With r2SCAN, we obtain for the (110) surface of Zr2Cr3Mn in C2/m (ending in half a plane of Cr over Zr) a direction-averaged surface stress (tensile positive) of 0.5 N/m.

Calculations on a (001)-oriented Ti₃Pt₄Bi₂Sb₂ surface in I4̄2m, no. 121 (top layer a half layer of TiBi₂, then 2 Pt) with r2SCAN yield a direction-averaged surface stress (tensile positive) of 0.6 N/m.

With r2SCAN, we obtain for a (101̄0)-oriented HoCuPb surface in P6₃mc, no. 186 (top layer CuPb, then 2 Ho) a direction-averaged surface stress (tensile positive) of 1.0 N/m.

Calculations on the (010) surface of Ba3CaO4 in Amm2 (ending in half a plane of Ba over O) with r2SCAN yield a direction-averaged surface stress (tensile positive) of 0.6 N/m.

With r2SCAN+rVV10, we obtain for a (001)-oriented SrAs₃ surface in C2/m, no. 12 (top layer Sr, then As) a direction-averaged surface stress (tensile positive) of -0.2 N/m.

Calculations on a (111)-oriented delta-NiIn surface in Pm3̄m, no. 221 (top layer a half layer of Ni, then In) with r2SCAN yield a direction-averaged surface stress (tensile positive) of 3.0 N/m.

With r2SCAN, we obtain for a (112)-oriented Sr₅Ge₃ surface in I4/mcm, no. 140 (top layer a half layer of Sr, then Sr) a direction-averaged surface stress (tensile positive) of 0.8 N/m.

Calculations on a (110)-oriented Pb₂Ti₄O₉F₂ surface in C2/m, no. 12 (top layer Pb, then O) with r2SCAN yield a direction-averaged surface stress (tensile positive) of 1.0 N/m.